Computed values

Task: estimate the DFT (r2SCAN) result for Zn<sub>2</sub>PbSe<sub>4</sub> (I-42m, tetragonal).
Answer: elastic stiffness constant C<sub>33</sub> 55.88 GPa, elastic stiffness constant C<sub>44</sub> 26.11 GPa, Poisson's ratio (Hill) 0.261, polycrystalline longitudinal sound velocity 3.216 km s⁻¹, polycrystalline transverse sound velocity 1.829 km s⁻¹ and elastic-constant Debye temperature T<sub>D</sub> 203.8 K

Q: What does r2SCAN+SOC give for Cu5Au5Sn2 (P2) (at 10 GPa)?
A: The DOS within ~0.4 eV of E<sub>F</sub> is 0.268 states/eV per atom.

Q: What does rVV10 give for C<sub>4</sub>H<sub>8</sub>N<sub>2</sub>S<sub>2</sub> (C2/c, monoclinic) (pressure: 6 GPa)?
A: The directionally averaged hole effective mass (harmonic mean) is 1.986 m₀.

Task: estimate the r2SCAN-L result for WAlO<sub>4</sub> (Cmmm, orthorhombic).
Answer: DOS within ~0.2 eV of E<sub>F</sub> 0.173 states/eV per atom